DFT results

| compound | system | functional | result |
|---|---|---|---|
| reactant-side complex (gas-phase protolysis, HfI4 + PH3 → Hf(PH2)I3 + HI) | 2S+1 = 1 | ωB97X-D3(BJ) | d(H–I) for the bond formed by the reaction 3.67 angstrom; H-I MBO (bond formed on reaction) 0.00 |
| reactant-side complex (gas-phase protolysis, MoO2I2 + H2O2 → MoO2(OOH)I + HI) | 2S+1 = 1 | ωB97X-D3(BJ) | d(H–I) for the bond formed by the reaction 2.92 angstrom; H-I MBO (bond formed on reaction) 0.00 |
| transition state for the protolysis reaction TaI5 + HN(CH3)2 → Ta(N(CH3)2)I4 + HI in the gas phase | step 2 of 2 along the singlet reaction coordinate | ωB97X-D3(BJ) | d(H–I) for the bond formed by the reaction 1.79 angstrom; H-I MBO (bond formed on reaction) 0.75 |
| transition state for the protolysis reaction HfI4 + CH3CH(CH3)OH → Hf(CH3CH(CH3)O)I3 + HI in the gas phase | reaction path with 2S+1 = 1 | ωB97X-D3(BJ) | length of the forming H–I bond 1.72 angstrom; forming-bond H-I Mayer BO 0.75 |